Calculations on Y2Ni3Cu (P63/mmc, no. 194) with N12 (remark: doubtful: it includes the strain energy of another functional's geometry) yield an E_f of -0.33 eV per atom.
With rev-vdW-DF2, we obtain for a bismuth-for-cadmium substitution in Mg2CdZnS4 (I-42m, no. 121) (1/4 substitution) (remark: doubtful: it includes the strain energy of another functional's geometry) a ΔE_sub of 2.53 eV.
With DFT (PBEsol), we obtain for a (101) film of CuInSn (about 11 Å thick ({111} on the underlying cubic axes)) a unit-cell parameter a of 4.453 angstrom, a unit-cell edge length b of 7.767 angstrom, an average nearest-neighbor distance of 2.705 angstrom and a thickness excluding van der Waals radii of 9.271 angstrom.
Calculations on Pt2AgCuAl4 (Pmm2, no. 25) with EAM (force field) yield a volume of 15.2 A^3/atom.